When the reaction Ru(dmpd)2(g) + 9 H2(g) → Ru(s) + 4 C2H4(g) + 6 CH4(g) (dmpd: 2,4-dimethylpentadienyl) is calculated with rev-vdW-DF2 (remark: this method missed its lab check, putting depositions too far uphill), the ZPE-uncorrected reaction energy (electronic energies only) is -4.62 eV, the Gibbs reaction energy at 200 °C, all gases at 1 bar each is -4.70 eV, the Gibbs reaction energy at 300 °C, all gases at 1 bar each is -4.94 eV and the Gibbs reaction energy at 400 °C, all gases at 1 bar each is -5.14 eV.
We ran optB88-vdW//rev-vdW-DF2 on the molybdenum growth reaction MoF$_5$(gas) + 5/8 Si$_2$H$_6$(gas) → Mo(solid) + 5/4 SiF$_4$(gas) + 15/8 H$_2$(gas) (remark: this method missed its lab check, putting depositions too far uphill) and found that its ZPE-uncorrected reaction energy (electronic energies only) is -5.75 eV, its Gibbs reaction energy at 200 °C, all gases at 1 bar each is -6.24 eV, its Gibbs reaction energy at 300 °C, all gases at 1 bar each is -6.34 eV and its Gibbs reaction energy at 400 °C, all gases at 1 bar each is -6.43 eV.
We ran optB88-vdW//rev-vdW-DF2 on the reaction Rh(acac)(CO)2(g) + 3 O2(g) → Rh(s) + 3 CO2(g) + 4 CO(g) + 7/2 H2(g) (acac: acetylacetonate) (remark: this method missed its lab check, putting depositions too far uphill) and found that its ZPE-uncorrected reaction energy (electronic energies only) is -7.52 eV, its Gibbs reaction energy at 200 °C, all gases at 1 bar each is -12.46 eV, its Gibbs reaction energy at 300 °C, all gases at 1 bar each is -13.31 eV and its Gibbs reaction energy at 400 °C, all gases at 1 bar each is -14.17 eV.
When the reaction Ir(acac)(CO)2(g) + 6 HCOOH(g) → Ir(s) + 13 CO(g) + 13/2 H2(g) + 3 H2O(g) (acac: acetylacetonate) is calculated with optB88-vdW//rev-vdW-DF2 (remark: this method missed its lab check, putting depositions too far uphill), the ZPE-uncorrected reaction energy (electronic energies only) is 13.46 eV, the Gibbs reaction energy at 200 °C, all gases at 1 bar each is 0.89 eV, the Gibbs reaction energy at 300 °C, all gases at 1 bar each is -1.30 eV and the Gibbs reaction energy at 400 °C, all gases at 1 bar each is -3.48 eV.